Calculated properties

1. Lu2NbO8Ta (P2): PBE ρ 8.335 g/cm³, mean nearest-neighbor separation 1.975 Å, a 5.018 Å, b lattice parameter 5.714 Å, lattice parameter c 5.234 Å, β angle of the conventional unit cell 93.55 degrees
2. Bi4S3Se2Te (Cm): PBE+D3(BJ) ρ 7.318 g/cm³, mean nearest-neighbor separation 2.850 Å, a 19.01 Å, b lattice parameter 4.118 Å, lattice parameter c 7.118 Å, β angle of the conventional unit cell 97.30 degrees
3. RhNi4 (Immm): PBEsol ρ 10.07 g/cm³, mean nearest-neighbor separation 2.442 Å, a 2.532 Å, b lattice parameter 3.509 Å, lattice parameter c 12.54 Å, average distance from Ni to its 12 nearest neighbors 2.501 Å
4. CsCl-type TaW: PBE ρ 17.75 g/cm³, mean nearest-neighbor separation 2.809 Å, average distance from Ta to its 8 nearest neighbors 2.809 Å, average distance from W to its 8 nearest neighbors 2.809 Å
5. Ti4S4Te3Se (P3m1): PBE+D3(BJ) ρ 5.093 g/cm³, mean nearest-neighbor separation 2.501 Å, a 6.959 Å, lattice parameter c 6.074 Å, average distance from Se to its 3 nearest neighbors 2.562 Å, average distance from Te to its 3 nearest neighbors 2.779 Å
6. O12Si3Sn2Ti (P2): PBEsol ρ 3.430 g/cm³, mean nearest-neighbor separation 1.691 Å, a 5.740 Å, b lattice parameter 5.108 Å, lattice parameter c 9.274 Å, β angle of the conventional unit cell 91.45 degrees
7. B4SbP3 (P-43m): PBE ρ 4.045 g/cm³, mean nearest-neighbor separation 2.030 Å, a 4.731 Å, average distance from P to its 4 nearest neighbors 2.008 Å, average distance from Sb to its 4 nearest neighbors 2.183 Å
8. Al2AsGa2P3 (Fmm2): r²SCAN ρ 3.573 g/cm³, mean nearest-neighbor separation 2.377 Å, a 7.804 Å, b lattice parameter 7.805 Å, lattice parameter c 11.03 Å, average distance from As to its 4 nearest neighbors 2.439 Å